Computed values

the gas-phase reaction TiHI3 → TiI2 + HI by transition-state theory on PBE0-D3(BJ) (remark: not checked against measurements; the saddle lies below the separated products; the functionals disagree widely; the products need a change of spin) -> log10 of the high-pressure rate constant in s⁻¹ (200 °C) -5.4, log10 of the high-pressure rate constant in s⁻¹ (300 °C) -1.9, log10 of the high-pressure rate constant in s⁻¹ (400 °C) 0.6